First-principles data

Task: estimate the r²SCAN+rVV10 result for 2H-WTe2 [P63/mmc] (remark: doubtful).
Answer: c-axis lattice thermal conductivity at 300 K 2.317 W/(m·K)

Q: What does r2SCAN give for fcc gold ((111) in-plane biaxial strain of +1.5%)?
A: The ρλ perpendicular to the c-axis is 8.589 10⁻¹⁶ Ω m² and the ρλ along the c-axis is 8.465 10⁻¹⁶ Ω m².

Task: estimate the PBEsol result for SrCaAu2Zn [Imm2, No. 44] (uniaxial [001] strain of -1%).
Answer: lowest zone-center optical phonon frequency (negative if imaginary) 56.76 cm-1

Task: estimate the r2SCAN result for NaAg2BiBr4Cl2 [P1, No. 1] (remark: doubtful).
Answer: hole effective mass m_h* harmonically averaged over directions 1.211 m₀

Task: estimate the GW (G0W0 from HSE06) result for RbNa2TaSe4 [I-42m, No. 121].
Answer: theoretical energy band gap 3.9 eV

Q: What does LDA (VWN) give for HfNb2WP4 [Pmm2]?
A: The density of states N(E) averaged over approximately E_F ± 0.2 eV is 0.358 states/eV per atom.

Task: estimate the MS-B86bl result for CaPt2BP [I4mm, No. 107].
Answer: ΔH_f -0.6 eV/atom

Q: What does LDA give for Ti2SSeTe2 [P3m1, No. 156]?
A: The density of states N(E) averaged over approximately E_F ± 0.2 eV is 0.427 states/eV per atom.

Task: estimate the HSE06 result for Cu2In [C2/c, No. 15] ((010) in-plane biaxial strain of -1.2%).
Answer: theoretical energy band gap 0.0 eV

Q: What does r²SCAN0 give for GaAl2As3 [P63mc]?
A: The theoretical energy band gap is 2.8 eV.

Task: estimate the optB88-vdW result for Ga3AlN2SbP [Cm, No. 8].
Answer: density of states N(E) averaged over approximately E_F ± 0.4 eV 0.228 states/eV per atom

Task: estimate the HSE06 result for Hf3SeS [Cmcm].
Answer: theoretical energy band gap 0.0 eV

Task: estimate the r2SCAN result for Li2HgSiSe4 [I-42m, No. 121] (remark: doubtful).
Answer: c-axis lattice thermal conductivity at 300 K 1.753 W/(m·K)

Q: What does r2SCAN give for Pb2SnF8 [C2/m, No. 12]?
A: The ΔH_f is -2.7 eV/atom.

Task: estimate the vdW-DF-C09 result for rhombohedral barium titanate ((10-10) in-plane biaxial strain of +1%).
Answer: strain energy 2.022 meV atom⁻¹ and average in-plane stress (σ_xx + σ_yy)/2 (tensile > 0) 2.496 GPa

Q: What does r2SCAN give for CuZn2Si [Pmm2] (on the lattice of CuZn2Al)?
A: The mean nearest-neighbour distance is 2.632 Å and the mean Si-site bond distance (CN = 12) is 2.679 Å.

Task: estimate the SOGGA result for WRuIr2 [I4/mmm, No. 139].
Answer: density of states N(E) averaged over approximately E_F ± 0.2 eV 0.662 states/eV per atom and mean carrier speed at the Fermi energy 4.691 10⁵ m/s

Task: estimate the HSE06 result for Y2O2Te [P-3m1] (remark: doubtful).
Answer: conduction-band effective mass 0.42 m₀

Q: What does MACE-MPA-0 (machine-learned potential) give for HfRuCoAl [F-43m, No. 216]?
A: The bulk elastic modulus is 190 GPa.

Task: estimate the HISS+SOC result for Pt2Ni2AgIrAl6 [I4mm, No. 107].
Answer: theoretical energy band gap 0.0 eV

Task: estimate the r²SCAN+D3(BJ) result for Pt3TeSSe4 [P3m1] (+1% biaxial strain in the (0001) plane).
Answer: strain perpendicular to the (0001) plane -2.217 %

Q: What does HSE06 give for ZnCuSnSiAs4 [I-4, No. 82]?
A: The density of states N(E) averaged over approximately E_F ± 0.4 eV is 0.289 states/eV per atom and the mixing energy relative to Zn2SnSiAs4 and Cu2SnSiAs4 in the I-42m structure is 21.32 meV atom⁻¹.

Q: What does MS2 give for Ag2CdGeS2TeSe [P1, No. 1] (remark: doubtful: it includes the strain energy of another functional's geometry)?
A: The mixing energy relative to Ag2CdGeS2Te2 and Ag2CdGeS2Se2 in the C2 structure is 2.794 meV atom⁻¹.

Task: estimate the PBEsol result for SrAgO2 [C2/m] (+2.4% uniaxial strain along [001]) (remark: without LO-TO splitting).
Answer: maximum zone-center phonon frequency (no LO-TO splitting) 517 cm-1